1. monoclinic V₃Zn₆Al₂Ga (C2/m), -0.75% biaxial strain in the (001) plane: r2SCAN average volume per atom 14 Å^3/atom
2. Pd4InGaAl4 (C2/m), -2% uniaxial strain along [001]: r2SCAN unit-cell edge length a 12.72 Å, unit-cell parameter b 4.333 Å, unit cell dimension c 7.347 Å, density 7.189 g/cm3, mean distance to the closest neighbouring atom 2.518 Å, shortest bond length from Ga to its first coordination sphere 2.520 Å